DFT results

r²SCAN run on Zn3Mn electrode on amorphous ZrO2 (remark: a learned potential made the glass; this method failed a lab check: effective work function on HfO₂) finished: effective work function = 3.813 eV
r²SCAN+rVV10 run on HfO2(010) [Pbca]/monoclinic InTaO4(010) interface finished: separation work = 2.85 J/m2, minimum distance across the interface d_min = 2.16 Å, interfacial dipole = 0.76 eV
r²SCAN run on CoSi2(001)//Si0.5Ge0.5(001) interface, Bi on Ge/Si site, 0.81×10¹⁴ per cm² (remark: the contact is strongly strained; an idealized interface; this method failed its lab check) finished: energy to transfer the dopant from the Si0.5Ge0.5 interior to the interface = -0.39 eV, energy to transfer the dopant from the CoSi2 interior to the interface = -1.46 eV
r²SCAN+rVV10 run on monoclinic HfSe3(001)/tetragonal SnO(001) interface finished: separation work = 0.26 J/m2, minimum distance across the interface d_min = 3.92 Å, interfacial dipole = 0.42 eV
r²SCAN run on W-doped Rh at 600 K finished: intergranular segregation free energy = -0.170 eV, E_seg at the most stable site = -0.182 eV, misfit volume ΔV = 1.832 Å3
r²SCAN+rVV10 with HSE06 band edges run on cubic Rb2PtCl6(100) covered by cubic In2O3(100) finished: VBO (film − the substrate) = -0.10 eV, CBO (film − the substrate) = -0.51 eV
r²SCAN+rVV10 run on pyrite-type PdSb2(110)/Th3P4-type Th3Sb4(110) interface (remark: this method failed a lab check: work of separation) finished: separation work = 1.62 J/m2
r²SCAN+rVV10 run on B1 MgO(100)/cubic CdTe(100) interface finished: separation work = 0.42 J/m2, minimum distance across the interface d_min = 2.40 Å, interfacial dipole = -1.16 eV
r²SCAN with hybrid band edges run on amorphous La0.8Ti0.2O1.6 on 4H-SiC (remark: a learned potential made the glass) finished: VBO (semiconductor − the insulator) = 1.948 eV
r²SCAN run on CoSi2/Si(110) interface, with H segregation finished: interfacial energy = 1.05 J/m2
r²SCAN run on substitutional Hf on the Ni site at the NiSi0.5Ge0.5(10-1)/Si0.5Ge0.5(111) interface, 1.88×10¹⁴ per cm² (remark: another sort of site lies lower; a lone dopant may differ; an idealized interface; this method failed its lab check) finished: dopant energy on the Si sublattice deep inside Si0.5Ge0.5, relative to the primary interface site = 2.88 eV, relative energy (Ni site in the 2nd atomic layer of NiSi0.5Ge0.5 vs. main interface site) = 0.00 eV, E(Si site, NiSi0.5Ge0.5 atomic layer 3) − E(main interface site) = 0.09 eV, dopant energy on the Ni sublattice deep inside NiSi0.5Ge0.5, relative to the primary interface site = 1.57 eV, dopant energy on the Ge sublattice deep inside NiSi0.5Ge0.5, relative to the primary interface site = 0.69 eV
r²SCAN+rVV10 run on tetragonal TiAl(001)/wurtz-stannite Cu2MgSiSe4(110) interface finished: minimum distance across the interface d_min = 2.53 Å, interfacial dipole = -0.06 eV
r²SCAN+rVV10 with HSE06 band edges run on hexagonal AlB2(0001) on orthorhombic PbCl2(001) (remark: this method failed a lab check: a barrier's change between two metals on one substrate) finished: p-type barrier height = 1.39 eV
r²SCAN+rVV10 run on tetragonal BiOF(001)/cubic TiNiSn(100) interface finished: separation work = 1.12 J/m2, minimum distance across the interface d_min = 1.96 Å, interfacial dipole = -0.01 eV
r²SCAN run on Mg on AlN(10-10) finished: interfacial energy = 1.20 J/m2
r²SCAN+rVV10 run on Fm-3m Mg2Ge(110) on F-43m ScPdSb(110) finished: separation work = 1.91 J/m2, minimum distance across the interface d_min = 2.71 Å, interfacial dipole = -0.41 eV